r2SCAN+rVV10 run on Ba8AsN4 [C2/m] finished: energy of formation = -0.8 eV per atom
r2SCAN run on Ba2Ag6InAl [C2/m] (remark: metallic, and in good metals electrons carry most of the heat) finished: bulk over shear modulus = 2.86, longitudinal sound speed = 3.27 km/s, transverse sound speed = 1.60 km/s, mean sound speed = 1.80 km/s, Debye temperature = 180 K, minimum lattice thermal conductivity = 0.41 W/(m K)
r2SCAN+U run on RbCaPuBr6 [P-31c] finished: electrons per atom (filled shells, Rb 4p) = 6.0, band centre from the valence band top (filled shells, Rb 4p) = -9.93 eV, electrons per atom (filled shells, Pu 6d) = 1.8, electrons per atom (filled shells, Pu 5f) = 5.2, band centre from the valence band top (filled shells, Pu 5f) = -0.57 eV, electrons per atom (filled shells, Br 4p) = 5.5
HSE06 run on LiCoF4 [P2_1/c] finished: theoretical band gap = 4.4 eV
r2SCAN shifted to the HSE06 gap run on La3RhO6 [R-3] finished: refractive index at 589 nm (across c) = 2.23, refractive index at 589 nm (along c) = 2.11
r2SCAN run on Li2PmCoH8 [P-3m1] finished: energy of formation = -0.5 eV per atom
r2SCAN+U run on Cu2FeOCl2 [Cmc2_1] finished: hole mass (along a) = 2.4 m_e, hole mass (along c) = 5.1 m_e, hole mass (along b) = 26 m_e
r2SCAN run on PdPt2Ag [P4/mmm] finished: permittivity at 633 nm (ε1) = -17, permittivity at 633 nm (ε2) = 18
r2SCAN run on BaLaAgSi3 [Fmmm] finished: states at the Fermi level per eV per atom of its element (Ba 5d) = 0.99, states at the Fermi level per eV per atom of its element (La 5d) = 1.00, states at the Fermi level per eV per atom of its element (La 4f) = 0.11, states at the Fermi level per eV per atom of its element (Ag 4d) = 0.053, states at the Fermi level per eV per atom of its element (Si 3p) = 0.26
r2SCAN run on AgPt(PO4)2 [P-1] finished: states at Fermi level with spin-orbit coupling = 0.34 per eV per atom
r2SCAN+rVV10 run on Sn6AsTe3Se2 [C2/m] finished: states at Fermi level with spin-orbit coupling = 0.32 per eV per atom
r2SCAN run on Eu3GaO6 [Cmc2_1] finished: electron density of states mass = 23 m_e, effective density of conduction states at 300 K = 2.7e+21 per cm³, distance to the next conduction band of its spin = 0.00 eV, distance to the conduction bottom of the other spin = 3.34 eV, hole mass = 4.8 m_e, hole density of states mass = 3.0 m_e
r2SCAN+rVV10 shifted to the HSE06 gap run on Fr2LiLuI6 [Fm-3m] finished: refractive index at long wavelengths = 1.97, electronic permittivity = 3.90, refractive index at 589 nm = 2.04, Abbe number = 21, onset of direct absorption at 1 per μm = 4.48 eV, theoretical onset above band gap = 0.19 eV
r2SCAN run on Sc8As3PS4 [R-3m] finished: reflectance (450 nm) = 31 %, reflectance (550 nm) = 28 %, reflectance (633 nm) = 24 %, reflectance (650 nm) = 23 %
r2SCAN run on Co2NiPt [I-4m2] finished: states at Fermi level with spin-orbit coupling = 0.72 per eV per atom, cohesive energy with spin-orbit coupling = 4.83 eV/atom
r2SCAN shifted to the HSE06 gap run on K2EuWO4(PO4) [Ibca] finished: onset of direct absorption at 1 per μm = 3.55 eV, theoretical onset above band gap = 0.01 eV, onset of direct absorption at 10 per μm = 3.75 eV, direct absorption at 589 nm = 0.00 per μm, efficiency of an ideal solar cell 0.5 μm thick by direct absorption = 1.0 %